First-principles data

Task: estimate the HSE12 result for WMo2STe4Se [Cm] (remark: doubtful: it includes the strain energy of another functional's geometry).
Answer: energy of mixing from WMo2SSe5 and WMo2STe5 in the Cm structure 5.183 meV/atom

Task: estimate the HSE12 result for monoclinic WMo$_{2}$STe$_{3}$Se$_{2}$ [Cm] (remark: doubtful: it includes the strain energy of another functional's geometry).
Answer: energy of mixing from WMo2SSe5 and WMo2STe5 in the Cm structure 4.014 meV/atom

Q: What does rev-vdW-DF2 give for WMo2STeSe4 [Cm]?
A: The energy of mixing from WMo2SSe5 and WMo2STe5 in the Cm structure is 6.851 meV/atom.